Calculated properties

* CoNiSi4 [R-3m], (11-20) surface, 7.5 Å film: PET-OMat-S (machine-learned potential) specific surface energy 1.5 J m-2
* orthorhombic Al3AsSb2 [Imm2, No. 44], (010) face, thickness t = 6.3 Å: PBE0@PBE E_vac − E_VBM 5.8 eV